First-principles data

Task: estimate the DFT (PBEsol) result for germanium incorporated on the nitrogen sublattice (Ge$_{N}$) (4-fold site) in monoclinic LaN$_{2}$OTa in P2$_{1}$/m (sublattice concentration 1/12).
Answer: net magnetic moment of the simulation cell (spin only) 1 μB and largest local magnetic moment (spin contribution) 0.261 μB

Q: What does HSE06 hybrid DFT give for calcium incorporated on the tin sublattice (Ca$_{Sn}$) in cubic barium tin oxide (sublattice concentration 1/8) (remark: doubtful)?
A: The net magnetic moment of the simulation cell (spin only) is 0.500 μB and the largest local magnetic moment (spin contribution) is 0.047 μB.